{"formula": "monoclinic Pt2GeSi", "sg": "P21/m", "case": "(10-1) slab", "xc": "GGA-PBEsol", "workfunction [eV]": 4.98}
{"formula": "rhombohedral CaScO2", "sg": "R-3m", "case": "(0001) slab", "xc": "r²SCAN", "workfunction [eV]": 3.54}
{"formula": "tetragonal Hf4TaN4H", "sg": "I4/m", "case": "(100) slab", "xc": "GGA-PBEsol", "workfunction [eV]": 2.83}
{"formula": "hexagonal HfV2", "sg": "P63/mmc", "case": "(11-22) slab", "xc": "r²SCAN", "workfunction [eV]": 3.79}
{"formula": "tetragonal Ir4BeB2P", "sg": "I4/mcm", "case": "(112) slab", "xc": "GGA-PBEsol", "workfunction [eV]": 5.10}
{"formula": "cubic TiGa3", "sg": "Pm-3m", "case": "(111) slab", "xc": "r²SCAN", "workfunction [eV]": 4.29}
{"formula": "cubic BaCuAl", "sg": "P213", "case": "(100) slab", "xc": "r²SCAN", "workfunction [eV]": 2.81}
{"formula": "cubic Pb4Rh6O19", "sg": "I23", "case": "(100) slab", "xc": "r²SCAN", "workfunction [eV]": 5.59}
{"formula": "Mo2AlC MAX phase", "sg": "P63/mmc", "case": "(10-10) surface", "xc": "r²SCAN", "workfunction [eV]": 4.24}
{"formula": "orthorhombic LaNi4Rh", "sg": "Cmmm", "case": "(130) slab", "xc": "r²SCAN", "workfunction [eV]": 3.76}
{"formula": "Ta8W7Au6", "sg": "I4/mmm", "case": "(001) surface", "xc": "r²SCAN", "workfunction [eV]": 4.96}
{"formula": "tetragonal Ca3Ga2Te2O12", "sg": "I-42d", "case": "(110) slab", "xc": "r²SCAN", "workfunction [eV]": 6.00}
{"formula": "trigonal KTi4Mo2N7", "sg": "P-3m1", "case": "(0001) slab", "xc": "r²SCAN", "workfunction [eV]": 2.26}
{"formula": "tetragonal Mo5PtGe2", "sg": "I4/mcm", "case": "(100) slab", "xc": "r²SCAN", "workfunction [eV]": 3.98}
{"formula": "Zr37N38", "sg": "R-3", "case": "(02-21) surface", "xc": "r²SCAN", "workfunction [eV]": 2.50}
{"formula": "hexagonal BaPd2Sn", "sg": "P63/mmc", "case": "(10-12) slab", "xc": "r²SCAN", "workfunction [eV]": 3.34}
{"formula": "orthorhombic Sc2Ru3Ga", "sg": "Cmmm", "case": "(021) slab", "xc": "r²SCAN", "workfunction [eV]": 3.83}
{"formula": "monoclinic Pt4CuAl", "sg": "C2/m", "case": "(001) slab", "xc": "r²SCAN", "workfunction [eV]": 5.75}
{"formula": "tetragonal Mo3Pd2", "sg": "I4/mmm", "case": "(103) slab", "xc": "r²SCAN", "workfunction [eV]": 4.07}
{"formula": "orthorhombic Zr3Ni", "sg": "Cmcm", "case": "(130) slab, spin polarisation off", "xc": "r²SCAN", "workfunction [eV]": 3.82}
{"formula": "Ta2RuOs", "sg": "Fm-3m", "case": "(221) surface", "xc": "r2SCAN+rVV10", "workfunction [eV]": 4.17}
{"formula": "cubic HfGe", "sg": "Fm-3m", "case": "(100) slab", "xc": "r²SCAN", "workfunction [eV]": 4.40}
{"formula": "cubic YPd2", "sg": "Fd-3m", "case": "(100) slab", "xc": "r²SCAN", "workfunction [eV]": 3.50}
{"formula": "Ti2MoFe", "sg": "Fm-3m", "case": "(111) surface", "xc": "r²SCAN", "workfunction [eV]": 3.89}